Calculated properties

Formula, Symmetry, System, Functional, Remark, Work function [eV]
ruthenium boride (RuB), Immm, "(010) facet, 7.4 Å film", vdW-DF3-opt2, -, 5.66
intermetallic HfNi3Zn2 (10-10), P-3m1, 10.8 Å film, optPBE-vdW, -, 4.04
NbW, Cmmm, "(010) surface, 9.1 Å film", DFT-r2SCAN, -, 4.68
intermetallic Pt2Al (100), Pnma, 8.1 Å film, DFT-HSE06, doubtful, 4.69
intermetallic Zr2Al3 (110), P4/m, 9.4 Å film, HSE12s, -, 3.61
intermetallic LaSn (001), Cmcm, 6.6 Å film, DFT-PBEsol, -, 3.15
TlCdSb, -, "(010) film, about 10 Å thick, with Hg for the outermost Tl", HISS+SOC, doubtful: this k-mesh is coarse for a metal, 4.53
NbGeAs (100), P4/nmm, 8.9 Å film, DFT-r2SCAN, -, 4.57